Calculated properties

At the a model fitted to full electron-phonon transport (PBEsol, on bands fitted to HSE06's) level, rhombohedral lithium metaantimonate (R-3, no. 148) shows a best power factor with holes, as a mean over directions, by a model fitted to full matrix elements of 4.6 μW/(cm K²).
At the a model fitted to full electron-phonon transport (PBEsol, on bands fitted to HSE06's) level, trigonal AlCu$_{2}$InO$_{4}$ (P-3m1, no. 164) shows a best power factor with holes, as a mean over directions, by a model fitted to full matrix elements of 29 μW/(cm K²).
At the a model fitted to full electron-phonon transport (PBEsol, on bands fitted to HSE06's, with spin-orbit coupling) level, Ag2Cu2TiS4 (I-42m) (remark: not converged) shows a best power factor with holes, as a mean over directions, by a model fitted to full matrix elements of 22 μW/(cm K²) and a best power factor with electrons, as a mean over directions, by a model fitted to full matrix elements of 23 μW/(cm K²).
At the a model fitted to full electron-phonon transport (PBEsol, on bands fitted to HSE06's, with spin-orbit coupling) level, rhombohedral Au$_{3}$Cs$_{3}$P$_{2}$ (R-3m, no. 166) shows a best power factor with holes, as a mean over directions, by a model fitted to full matrix elements of 3.1 μW/(cm K²).
According to a model fitted to full electron-phonon transport (PBEsol, on bands fitted to HSE06's, with spin-orbit coupling), rock salt strontium polonide has a best power factor with holes, as a mean over directions, by a model fitted to full matrix elements of 7.8 μW/(cm K²).
At the a model fitted to full electron-phonon transport (PBEsol, on bands fitted to HSE06's, with spin-orbit coupling) level, monoclinic Sb$_{4}$Se$_{3}$Te$_{3}$ (P2$_{1}$/m, no. 11) shows a best power factor with holes, as a mean over directions, by a model fitted to full matrix elements of 10 μW/(cm K²).
At the a model fitted to full electron-phonon transport (PBEsol, on bands fitted to HSE06's, with spin-orbit coupling) level, tetragonal Cd$_{2}$SSe (I-42d, no. 122) (carriers: both) shows a best power factor with holes, as a mean over directions, by a model fitted to full matrix elements of 9.3 μW/(cm K²).
According to a model fitted to full electron-phonon transport (PBEsol, on bands fitted to HSE06's), wolframite-type MgWO4 (P2/c) (carriers: holes) has a best power factor with holes, as a mean over directions, by a model fitted to full matrix elements of 5.8 μW/(cm K²).
At the a model fitted to full electron-phonon transport (PBEsol, on bands fitted to HSE06's, with spin-orbit coupling) level, orthorhombic Ba$_{2}$S$_{2}$Se$_{2}$Sn (Ama2, no. 40) shows a best power factor with holes, as a mean over directions, by a model fitted to full matrix elements of 3.9 μW/(cm K²) and a best power factor with electrons, as a mean over directions, by a model fitted to full matrix elements of 1.8 μW/(cm K²).
At the a model fitted to full electron-phonon transport (PBEsol, on bands fitted to HSE06's, with spin-orbit coupling) level, tetragonal BeSb$_{2}$Si (I-42d, no. 122) shows a best power factor with holes, as a mean over directions, by a model fitted to full matrix elements of 49 μW/(cm K²) and a best power factor with electrons, as a mean over directions, by a model fitted to full matrix elements of 23 μW/(cm K²).
According to a model fitted to full electron-phonon transport (PBEsol, on bands fitted to HSE06's, with spin-orbit coupling), trigonal Al$_{2}$Mg$_{2}$SSe$_{4}$ (P-3m1, no. 164) has a best power factor with holes, as a mean over directions, by a model fitted to full matrix elements of 2.2 μW/(cm K²).
According to a model fitted to full electron-phonon transport (PBEsol, on bands fitted to HSE06's, with spin-orbit coupling), monoclinic S$_{3}$Sb$_{4}$Se$_{3}$ (P2$_{1}$/m, no. 11) has a best power factor with holes, as a mean over directions, by a model fitted to full matrix elements of 3.6 μW/(cm K²).
At the a model fitted to full electron-phonon transport (PBEsol, on bands fitted to HSE06's, with spin-orbit coupling) level, rock-salt BaO (Fm-3m) shows a best power factor with holes, as a mean over directions, by a model fitted to full matrix elements of 6.4 μW/(cm K²).
According to a model fitted to full electron-phonon transport (PBEsol, on bands fitted to HSE06's, with spin-orbit coupling), AgAl3P2Te2 (P-4m2) has a best power factor with holes, as a mean over directions, by a model fitted to full matrix elements of 17 μW/(cm K²).
According to a model fitted to full electron-phonon transport (PBEsol, on bands fitted to HSE06's, with spin-orbit coupling), B3 magnesium telluride has a best power factor with holes, as a mean over directions, by a model fitted to full matrix elements of 6.7 μW/(cm K²).
At the a model fitted to full electron-phonon transport (PBEsol, on bands fitted to HSE06's, with spin-orbit coupling) level, cubic Cd$_{3}$S$_{4}$Zn (P-43m, no. 215) (carriers: holes) shows a best power factor with holes, as a mean over directions, by a model fitted to full matrix elements of 11 μW/(cm K²).
At the a model fitted to full electron-phonon transport (PBEsol, on bands fitted to HSE06's) level, hexagonal AlInO$_{3}$ (P6$_{3}$/mmc, no. 194) shows a best power factor with holes, as a mean over directions, by a model fitted to full matrix elements of 12 μW/(cm K²) and a best power factor with electrons, as a mean over directions, by a model fitted to full matrix elements of 5.2 μW/(cm K²).
According to a model fitted to full electron-phonon transport (PBEsol, on bands fitted to HSE06's, with spin-orbit coupling), In3AlO6 (R3) (carriers: holes) has a best power factor with holes, as a mean over directions, by a model fitted to full matrix elements of 18 μW/(cm K²).
At the a model fitted to full electron-phonon transport (PBEsol, on bands fitted to HSE06's, with spin-orbit coupling) level, hexagonal scandium oxysulphide (P6$_{3}$/mmc, no. 194) shows a best power factor with holes, as a mean over directions, by a model fitted to full matrix elements of 5.9 μW/(cm K²).
At the a model fitted to full electron-phonon transport (PBEsol, on bands fitted to HSE06's, with spin-orbit coupling) level, sulvanite Cu3NbS4 (P-43m) shows a best power factor with holes, as a mean over directions, by a model fitted to full matrix elements of 39 μW/(cm K²).
At the a model fitted to full electron-phonon transport (PBEsol, on bands fitted to HSE06's, with spin-orbit coupling) level, tetragonal BaHfN$_{2}$ (P4/nmm, no. 129) shows a best power factor with holes, as a mean over directions, by a model fitted to full matrix elements of 6.6 μW/(cm K²).
According to a model fitted to full electron-phonon transport (PBEsol, on bands fitted to HSE06's, with spin-orbit coupling), post-perovskite CaO$_{3}$Pt (remark: not converged) has a best power factor with holes, as a mean over directions, by a model fitted to full matrix elements of 7.3 μW/(cm K²).
At the a model fitted to full electron-phonon transport (PBEsol, on bands fitted to HSE06's, with spin-orbit coupling) level, trigonal Mg$_{2}$P$_{2}$Sr (P-3m1, no. 164) shows a best power factor with holes, as a mean over directions, by a model fitted to full matrix elements of 10 μW/(cm K²).
According to a model fitted to full electron-phonon transport (PBEsol, on bands fitted to HSE06's, with spin-orbit coupling), cubic CaSc$_{2}$Se$_{4}$ (Fd-3m, no. 227) has a best power factor with holes, as a mean over directions, by a model fitted to full matrix elements of 4.4 μW/(cm K²).
At the a model fitted to full electron-phonon transport (PBEsol, on bands fitted to HSE06's, with spin-orbit coupling) level, monoclinic As$_{3}$Be$_{2}$PSn$_{2}$ (C2, no. 5) (remark: not converged) shows a best power factor with holes, as a mean over directions, by a model fitted to full matrix elements of 19 μW/(cm K²).
At the a model fitted to full electron-phonon transport (PBEsol, on bands fitted to HSE06's, with spin-orbit coupling) level, tetragonal Al$_{3}$CuSb$_{2}$Te$_{2}$ (P-4m2, no. 115) shows a best power factor with holes, as a mean over directions, by a model fitted to full matrix elements of 23 μW/(cm K²).
According to a model fitted to full electron-phonon transport (PBEsol, on bands fitted to HSE06's, with spin-orbit coupling), zinc blende beryllium monosulfide has a best power factor with holes, as a mean over directions, by a model fitted to full matrix elements of 28 μW/(cm K²).
At the a model fitted to full electron-phonon transport (PBEsol, on bands fitted to HSE06's) level, ilmenite-type NaNbO3 (R-3) shows a best power factor with holes, as a mean over directions, by a model fitted to full matrix elements of 9.8 μW/(cm K²).
According to a model fitted to full electron-phonon transport (PBEsol, on bands fitted to HSE06's), trigonal Ag$_{2}$AlGaO$_{4}$ (P-3m1, no. 164) has a best power factor with holes, as a mean over directions, by a model fitted to full matrix elements of 26 μW/(cm K²).
According to a model fitted to full electron-phonon transport (PBEsol, on bands fitted to HSE06's, with spin-orbit coupling), tetragonal silicon(IV) selenide (P4$_{2}$/nmc, no. 137) (remark: not converged) has a best power factor with holes, as a mean over directions, by a model fitted to full matrix elements of 14 μW/(cm K²).
At the a model fitted to full electron-phonon transport (PBEsol, on bands fitted to HSE06's, with spin-orbit coupling) level, CaHfF6 (Fm-3m) shows a best power factor with holes, as a mean over directions, by a model fitted to full matrix elements of 2.7 μW/(cm K²).
At the a model fitted to full electron-phonon transport (PBEsol, on bands fitted to HSE06's, with spin-orbit coupling) level, tetragonal cadmium diarsenide (I4$_{1}$22, no. 98) (carriers: holes) shows a best power factor with holes, as a mean over directions, by a model fitted to full matrix elements of 15 μW/(cm K²).